Simulation summary

formula; system; functional; remark; isotropic ¹⁷O hyperfine coupling a [MHz]; axial ¹⁷O hyperfine coupling b (A∥ = a + 2b) [MHz]; quadrupole coupling eQVzz/h of ¹⁷O [MHz]; net spin on the atom (in its Voronoi cell) [electrons]
corundum (Al₂O₃); Co in an interstitial position, charge 0, spin 1/2, about C1 symmetry, nucleus: O with 4 Al at 1.84 to 1.94 Å, 2.53 Å from the atom with the most spin; PBEsol on HSE06 geometries; this charge is never the stable one; 22.3; 1.23; 2.59; -0.014
monoclinic HfO₂; Hg-for-Hf substitution, charge -3, spin 1/2, about C1 symmetry, nucleus: O with 3 Hf at 2.07 to 2.16 Å, 2.64 Å from the atom with the most spin; DD-PBE0 on HSE06 geometries; this charge is never the stable one; -46.7; -4.84; 0.60; 0.051
m-ZrO₂; Mn-for-Zr substitution, charge -1, spin 2, about C1 symmetry, nucleus: O with 1 Mn at 1.93 Å and 2 Zr at 2.06 Å, 1.93 Å from the atom with the most spin; PBEsol on HSE06 geometries; -; -1.02; 1.63; -2.75; 0.014